DFT results

According to r2SCAN+rVV10, Si2Se3S in Cm has an E<sub>f</sub> of -0.55 eV atom⁻¹.

According to r2SCAN, La1 Na1 Nb2 O7 in I-4m2, tetragonal has a m*<sub>DOS</sub> (electrons) of 1.5 m_e, an effective density of states for electrons at T = 300 K of 4.5e+19 per cm³, an energy separation to the next conduction band of 0.03 eV, an effective hole mass of 3.1 m_e, a valence-band density-of-states effective mass of 6.0 m_e and a valence band effective density of states N<sub>v</sub> at 300 K of 3.7e+20 per cm³.